Computed values

[r2SCAN] NiPdPt2 (R-3m): ε2^inter(3 eV) = 12, ε2^inter(5 eV) = 4.7
[r2SCAN] Ti-V-W compound TiVW₂ (Immm): ε2^inter(0.5 eV) = 102, ε2^inter(0.75 eV) = 63, ε2^inter(1 eV) = 37, ε2^inter(1.25 eV) = 29, ε2^inter(1.5 eV) = 25, ε2^inter(2 eV) = 22
[r²SCAN+U] SrEuMnO₄ (strontium europium manganese oxide) (I4mm): ε2^inter(0.5 eV) = 0.79, ε2^inter(0.75 eV) = 0.77, ε2^inter(1 eV) = 1.8, ε2^inter(1.25 eV) = 1.9, ε2^inter(1.5 eV) = 1.8, ε2^inter(2 eV) = 0.98
[r2SCAN] Ho₃Cu₄Ge₄ (holmium copper germanide) (Immm): ε2^inter(3 eV) = 17, ε2^inter(5 eV) = 9.5
[r2SCAN] Sc₆CuSb₂ (scandium copper antimonide) (P-62m): ε2^inter(3 eV) = 11, ε2^inter(5 eV) = 7.2
[r2SCAN] Ti-Ir-Al compound Ti₂Ir₃Al₂ (R-3m): ε2^inter(0.5 eV) = 30, ε2^inter(0.75 eV) = 12, ε2^inter(1 eV) = 9.6, ε2^inter(1.25 eV) = 13, ε2^inter(1.5 eV) = 20, ε2^inter(2 eV) = 19
[r2SCAN] NaPt₅Ge₂ (sodium platinum germanide) (Immm): ε2^inter(0.5 eV) = 33, ε2^inter(0.75 eV) = 31, ε2^inter(1 eV) = 29, ε2^inter(1.25 eV) = 26, ε2^inter(1.5 eV) = 25, ε2^inter(2 eV) = 22
[r2SCAN] CO₂Sc₃ (Immm): ε2^inter(0.5 eV) = 11, ε2^inter(0.75 eV) = 2.7, ε2^inter(1 eV) = 1.1, ε2^inter(1.25 eV) = 0.56, ε2^inter(1.5 eV) = 0.33, ε2^inter(2 eV) = 0.89
[r2SCAN] Ba-Ca-Mg compound BaCa₆Mg₆ (Immm): ε2^inter(0.5 eV) = 99, ε2^inter(0.75 eV) = 36, ε2^inter(1 eV) = 20, ε2^inter(1.25 eV) = 12, ε2^inter(1.5 eV) = 7.1, ε2^inter(2 eV) = 4.7
[r2SCAN] Y-Rh-Pd-Ga compound YRh₂PdGa₄ (R-3m): ε2^inter(0.5 eV) = 58, ε2^inter(0.75 eV) = 55, ε2^inter(1 eV) = 43, ε2^inter(1.25 eV) = 29, ε2^inter(1.5 eV) = 18, ε2^inter(2 eV) = 14
[r2SCAN] Pd-Ag-Zn compound Pd₄Ag₃Zn (I4/mmm): ε2^inter(0.5 eV) = 26, ε2^inter(0.75 eV) = 17, ε2^inter(1 eV) = 25, ε2^inter(1.25 eV) = 28, ε2^inter(1.5 eV) = 25, ε2^inter(2 eV) = 18
[r2SCAN] CuAu6Zn2 (C2/m): ε2^inter(0.5 eV) = 74, ε2^inter(0.75 eV) = 50, ε2^inter(1 eV) = 33, ε2^inter(1.25 eV) = 18, ε2^inter(1.5 eV) = 8.9, ε2^inter(2 eV) = 4.1
[r2SCAN] SrIr₃B₂ (strontium iridium boride) (P6/mmm): ε2^inter(0.5 eV) = 17, ε2^inter(0.75 eV) = 19, ε2^inter(1 eV) = 27, ε2^inter(1.25 eV) = 19, ε2^inter(1.5 eV) = 12, ε2^inter(2 eV) = 11
[r2SCAN] Nb₅Sn₂Ge (niobium tin germanide) (I4/mcm): ε2^inter(3 eV) = 15, ε2^inter(5 eV) = 9.4
[r2SCAN] Au₂COSc₆ (Fm-3m): ε2^inter(3 eV) = 9.9, ε2^inter(5 eV) = 6.5
[r2SCAN] Ca-Zn-In compound Ca₂ZnIn₃ (Pmm2): ε2^inter(3 eV) = 11, ε2^inter(5 eV) = 4.8